Calculated properties

Crystal  Case  Theory  Remark  Result
reaction AlH(CH3)2* → Al(CH3)2* + H* on Al-terminated RuAl(100) precovered with 1.9 chd per nm²  1.61 nm² cell, chd: 1,3-cyclohexadiene  optB88-vdW//rev-vdW-DF2  this method puts whole depositions too far uphill; the program warned about an electronic state  reaction energy for separately adsorbed reactants and products 0.70 eV
amorphous InGaZnO4 quenched at 3 K/ps  O atom (neighbours Ga at 1.85 Å (which has 4 O), In at 2.12 Å (6 O), Zn at 2.13 Å (4 O), In at 2.52 Å (6 O)), quenched structure 8, no defects, broadening of 1 eV, energy axis shifted so the ZnO peak matches experiment  r2SCAN with half a core hole  such values missed their lab check; a learned potential made the glass  E_onset (O K-edge, σ = 0.25 Mb) 531.62 eV; intensity-weighted mean energy of the O K-edge absorption (528–548 eV) 538.63 eV; energy of the 1st of 2 peaks in the oxygen K-edge X-ray absorption spectrum 533.5 eV; O K-edge absorption peak energy (2nd of 2 peaks) 538.9 eV